PBEsol on rescaled r2SCAN geometries run on Cu (Fm-3m), cleavage through a sheet of Mn on Cu sites in the (100) plane, 3.92 Mn per nm² or 1 per 4 primitive cells of the plane, neutral cell, cut between atomic planes 1.79 Å apart (remark: not checked against measurements) finished: change in unrelaxed cleavage energy per Mn atom with respect to the pristine crystal = 0.14 eV, maximum traction under rigid separation (estimated at the r2SCAN peak-traction opening) = 25.0 GPa, peak traction change Δσ_max/σ_max,0 relative to the pure crystal (estimated at the r²SCAN peak opening) = 0.3 %